We ran PBEsol at r2SCAN's lattice on the H_i–H_i center in polar orthorhombic HfO2 in Pca21, orthorhombic (charge -2, C1 symmetry, local vibrational mode: the 2nd highest of 6) and found that its harmonic wavenumber (96-site cell, one k-point) is 1556 cm-1. We ran r2SCAN+rVV10 on the band of the bend of OH bonded to Si (mixed with the Si-O stretch of OH bonded to Si; the lower in wavenumber of 2 such; 2 modes per cell) at the reacting site after the step Hf-O-H* + AlMe3 → Hf-O-AlMe2* + CH4 (earlier: HfCl4 binds at O-H and loses Cl as HCl, then H2O replaces the grafted group's Cl with OH, releasing HCl (three times)) on α-cristobalite SiO2(101) with a single-silanol density of 4.9 nm⁻² (1.6 nm² cell) (remark: not checked against measurements; the product may have lower forms) and found that its infrared intensity (per cell, field normal to the surface) is 75 km/mol.